DFT results

## amorphous-phase SiO$_{2}$, θ(F) = 4.1 nm⁻², ligand transfer F* + Zn(CH3)2 → CH3* + ZnF(CH3), which hands CH3 to a top Si atom (originally bonded to 3 O and 1 F), lateral cell area of 1.45 nm²
HSE06-D3(BJ)//r²SCAN+rVV10 results
remark: r2SCAN+rVV10 missed its lab check on barriers; one patch of a glass that a learned potential made; the surface is metastable, as it has a lower form
activation energy from the adsorbed state: 1.58 eV
energy of the transition state relative to the isolated reactants: 1.14 eV
reverse barrier from the adsorbed products: 1.35 eV
overall energy barrier, desorption included (largest energy rise from any state to any later state): 1.58 eV

## OH/H-terminated Ge(100)-(2×1), one of each per dimer, with all OH groups on the same side of the dimer row, reaction O-H* + ZnEt2 → O-ZnEt* + C2H6 (first ligand exchange), 1.28 nm² slab cell
r²SCAN+rVV10 results
remark: this method missed its lab check on barriers
activation energy from the adsorbed state: 0.71 eV
apparent activation energy (TS relative to the separated reactants): -0.12 eV
reverse barrier from the adsorbed products: 1.54 eV
overall activation energy, largest rise from any state to a later one, with desorption included: 0.71 eV

## slab of Si(111) whose top-layer atoms are each capped with one H, etch step I2(g) → I (on a further Si) + I (on a further Si), with the surface's Si-Si parted, and Si-H formed (the first reaction of I2 near the Si-Si back bond of (*Si)3SiI), periodic slab with a lateral area of 1.15 nm²
r²SCAN+rVV10 results
remark: this method missed its lab check on barriers; another bond may react more easily
activation energy from the adsorbed state: 1.03 eV
E(TS) − E(separated reactants): 0.68 eV
reverse barrier: 0.34 eV
ΔE‡_overall (maximum of E$_{j}$ − E$_{i}$ with state j after state i): 1.03 eV

## β-Si3N4(0001) with 6.0 NH2 and 6.0 NH per nm², etch step (*N)2(*NH)SiF + HF(g) + H2O(g) → (*N)2SiF2···*NH2 + H2O(g) (HF adding across the Si-N back bond (to *NH), with H2O as the proton's relay; biaxially strained by -4%), 1.38 nm² cell
RPBE//r²SCAN+rVV10 results
remark: r2SCAN+rVV10 missed its lab check on barriers; other bonds change too
activation energy from the adsorbed state: 1.60 eV
E(TS) − E(separated reactants): 0.99 eV
reverse activation energy from an intermediate: 0.92 eV
overall activation energy (maximum energy rise from any state to any later state, desorption included): 1.60 eV